Calculated properties

ZnO(0001) (wurtzite, hydroxylated, 5.6 bridging OH/nm²), surface Zn atom (bonded to 4 O; 1.2 Å below the adsorbate-free surface's top heavy atom; one of 3 alike) beside the adsorbed product of the step O-H* + GaMe3 → O-GaMe2* + CH4, adsorbed at a surface density of 0.92 × 10¹⁴ per cm²
functional: HSE06 ΔSCF on r²SCAN+rVV10 geometries
remark: its lab check passed, but had no case like this; the slab has an unscreened polarization field; the slab's own field lowers the top's lines by roughly 0.2 eV against the substrate's; its calibration, in a metal, may not carry over; the product may have lower forms
core-level Zn 2p3/2 binding energy (from the vacuum level of the adsorbate-free surface, calibrated to one measured line): 1024.74 eV

clean amorphous InGaZnO4, surface Zn atom (bonded to 3 O, and to Cl of the adsorbate; 1.7 Å below the adsorbate-free surface's top heavy atom) beside intact adsorbed InCl3, adsorbed at a surface density of 0.86 × 10¹⁴ per cm²
functional: HSE06 ΔSCF on r²SCAN+rVV10 geometries
remark: its lab check passed, but had no case like this; one small patch, and a learned potential made the glass; its calibration, in a metal, may not carry over
core-level Zn 2p3/2 binding energy (from the vacuum level of the adsorbate-free surface, calibrated to one measured line): 1027.79 eV